{"compound": "(0001) face of beta-Si3N4 carrying 6.0 NH2 and 6.0 NH groups per square nanometer", "system": "etch step (*N)SiF3 + PF3(g) → *N(PF2) + SiF4(g) (PF3 breaking the last Si-N back bond; once the site has reacted with 2 HF), 1.50 nm² surface cell", "method": "r2SCAN+rVV10", "remark": "not checked against measurements; a better way to the gas may need less", "desorption energy E_des of the volatile product [eV]": 0.31}